HSE06 predicts that an As atom occupying a Si lattice site in Cu<sub>3</sub>SrSi<sub>2</sub> (P6<sub>3</sub>/mmc) (substitution level 1/12) has a substitution energy of -0.63 eV.

optB86b-vdW predicts that a (110)-oriented film of ordered CoGa<sub>0.5</sub>Al<sub>0.5</sub> (≈8-Å-thick layer) has a density of states within about 0.2 eV of the Fermi level of 0.770 states/eV per atom.

GAM predicts that Cu<sub>2</sub>NiLa (P-1) has a density of states within about 0.2 eV of the Fermi level of 0.619 states/eV per atom.

rev-vdW-DF2 gives ZrGeSSe<sub>3</sub> (P1) a volume of 24.6 Å³ per atom.

PBEsol+D3(BJ) predicts that a neutral Cd vacancy (site 1 of 3) in Mg2Cd3HgTe6 (P3m1) (36-atom cell) has a calculated widest gap near the Fermi level of 0.491 eV and a calculated gap between filled and empty levels of 0.000 eV.

HSE03 gives In<sub>10</sub>Al<sub>2</sub>Fe<sub>9</sub> (C2) a calculated band gap of 0.00 eV.

r2SCAN gives the (110) surface of BiSc<sub>3</sub>Te<sub>2</sub> (I4/mmm) (film 11.7 angstroms in thickness) a mean distance to the nearest neighbour of 2.900 Å, a distance between the film's outermost nuclei of 9.642 Å and a shortest distance between two atoms of 2.832 Å.

HSE06 gives La<sub>8</sub>Sb<sub>3</sub>As<sub>2</sub>S<sub>3</sub> (C2/m) a bulk modulus of 67 GPa.